Simulation summary

HSE12+SOC run on KAgZrF6 [P312], under 5 GPa finished: cell volume per atom = 16 Å3/atom
PBEsol run on ZnHgSe2 [P3m1] finished: cell volume per atom = 26 Å3/atom